DFT results

1. CpH adsorbed on Ru(0001): rev-vdW-DF2 shortest bond from adsorbate C to surface Ru 2.18 Å, shortest bond from adsorbate H to surface Ru 1.95 Å, longest C-C bond length within the adsorbate 1.52 Å, C-H bond length within the adsorbate 1.15 Å